First-principles data

According to PBEsol, the band of the N-C stretch of CH3 bonded to N (mixed with the C-C stretch of CH3 bonded to C; the lower in wavenumber of 2 such; one mode per cell) at the reacting site before the step (O)2Hf(NEtMe)2* + H2O → (O)2Hf(NEtMe)(OH)* + HNEtMe (earlier: Hf(NEtMe)4 binds at O-H and loses NEtMe as HNEtMe, then the grafted group loses NEtMe as HNEtMe to another O-H) on amorphous SiO2 with 4.1 OH per nm² (1.5 nm² cell) (remark: not checked against measurements; one small patch, and a learned potential made the glass) has an infrared intensity I_⊥ (per cell, field perpendicular to the surface plane) of 18 km/mol.
According to rev-vdW-DF2, the band of the rock of CH3 bonded to C (mixed with the rock of CH2 bonded to two C; rock of CH2 bonded to C and Si; one mode per cell) at the reacting site after the step Si-H* + Si(nPr)(OMe)3 → Si-Si(nPr)(OMe)2* + MeOH on H/Si(100)-(2×1) at 1 ML coverage (one H on each dimerized Si) (supercell cross-section 1.2 nm²) (remark: not checked against measurements; the product may have lower forms) has an infrared intensity I_⊥ (per cell, field perpendicular to the surface plane) of 18 km/mol.
According to PBEsol, the band of the N-H stretch of weakly hydrogen-bonded NH bonded to two Si (the lower in wavenumber of 2 such; one mode per cell) at the reacting site before the step N-HfCl3* + NH3 → N-HfCl2(NH2)* + HCl (earlier: HfCl4 binds at N-H and loses Cl as HCl) on β-Si3N4(0001) with 6.0 NH2 and 6.0 NH per nm² (1.5 nm² cell) (remark: not checked against measurements; rough, from few k-points) has a per-cell infrared absorption intensity summed over x and y in the surface plane of 350 km/mol.